DFT results

compound  symmetry  functional  result
monoclinic ZnAl  No. 8  r2SCAN  mean Bader charge on zinc atoms -0.36 e; mean Bader charge on aluminum atoms 0.36 e
K14Fe4O13  P21/c  HSE06  calculated direct band gap 3.41 eV